Simulation summary

Crystal  Space group  Method  Remark  Result
VAg2  C2/m  DFT-r2SCAN  doubtful  mean distance to the nearest neighbour 2.478 Å
orthorhombic NaBF$_{4}$  -  DFT-PBEsol  -  longest distance from Na to its first shell of neighbours 2.557 Å